| crystal | space group | case | theory | result | experimental value |
|---|---|---|---|---|---|
| Sc3Ti5N8 | R-3m | - | r2SCAN meta-GGA | atomic volume 10.1 Å3/atom | - |
| MnAl2Si | P6_3/mmc | (10-10) surface plane | r2SCAN meta-GGA | specific surface energy 1.46 J/m² | - |
| NiTaO4 | I41md | - | r2SCAN+U | modulus of rigidity 91 GPa; Young's modulus 235 GPa | - |
| zincblende InAs | - | - | r2SCAN meta-GGA | modulus of rigidity 29 GPa; Young's modulus 74 GPa | shear modulus 28 GPa, Young's modulus 74 GPa |
| Hg2Cd3SeS4 | Imm2 | - | r2SCAN meta-GGA | bulk modulus B 58 GPa | - |
| BaAl2H8 | R-3m | - | HSE06 hybrid DFT | computed E_gap 4.84 eV | - |
| YNi6Zn6 | Immm | - | r2SCAN meta-GGA | magnetization M 0.00 μ_B/atom | - |
| FeCoB | Fmmm | double counting: fixed, bands: r2scan, kelvin: 300 | r2SCAN+DMFT at 300 K with a fixed double counting, paramagnetic | DMFT gap in the paramagnetic phase 0.0 eV; largest PM-state long-lived site magnetic moment along one axis calculated with DMFT 0.80 μ_B; maximum root-mean-square z component of the instantaneous local moment in DMFT 1.95 μ_B | - |
| LuY(PO4)2 | I-4m2 | - | r2SCAN meta-GGA | bulk modulus B 156 GPa | - |
| CaLaCrTiO6 | Pc | - | the RPA on the spins' coupling (on r2SCAN+U's orbitals) | energy of antiparallel relative to parallel spins in the random phase approximation -8 meV per magnetic atom | - |
| MgNi4O8 | R-3m | - | r2SCANh | magnetization M 0.00 μ_B/atom | - |
| SrCaSn | Pnma | (112) surface | r2SCAN meta-GGA | specific surface energy 0.72 J/m² | - |
| K2Mg3F8 | C2/m | - | r2SCAN meta-GGA | computed E_gap 7.36 eV | - |
| Cs2RbScF6 | Fm-3m | - | r2SCAN meta-GGA | bulk modulus B 36 GPa | - |
| RuSi4P4 | P1 | - | r2SCAN, quasi-harmonic to first order | direction-averaged linear expansion coefficient αL(300 K) computed with the r2SCAN functional 4.7 10⁻⁶/K; mean αL (r²SCAN, 300–1000 K) 5.7 10⁻⁶/K; mode-averaged Grüneisen parameter at room temperature calculated with the r²SCAN functional 0.90; (∂P/∂T)_V at room temperature (r2SCAN) 1.78 MPa/K | - |
| BaPd3P2 | C2/m | - | r2SCAN meta-GGA | crystal density 7.76 g/cm3; signed distance to the hull of all other phases (positive above) 50 meV/atom; cohesive energy 4.30 eV per atom; DOS at EF 0.42 per eV per atom | - |
| Hg2ZnTeSe2 | Cmc21 | (100) surface | r2SCAN+rVV10 | specific surface energy 0.27 J/m² | - |
| anti-Ruddlesden-Popper Sr4P2O | - | - | diffusion Monte Carlo on cohesion (with LDA's fixed nodes) | diffusion Monte Carlo cohesive energy 4.03 eV per atom | - |
| baghdadite (Ca3ZrSi2O9) | - | (10-2) surface plane | r2SCAN meta-GGA | IP 5.57 eV | - |
| orthorhombic GeSe | - | (100) surface plane | r2SCAN+rVV10 | specific surface energy 0.25 J/m² | - |
| Sc4SiN3 | C2/m | (20-1) surface | r2SCAN meta-GGA | work function φ 3.22 eV | - |
| Li2SrSiTe4 | I-42m | - | diffusion Monte Carlo on cohesion (with LDA's fixed nodes) | diffusion Monte Carlo cohesive energy 3.46 eV per atom | - |
| Sr2NiRh | R3m | - | r2SCAN meta-GGA | negative of the reaction energy for N2 uptake 3.37 eV per molecule; gravimetric N2 uptake in the first step 5.2 % | - |
| SrCaMgP2 | Cmc21 | (130) surface | r2SCAN+rVV10 | IP 3.29 eV | - |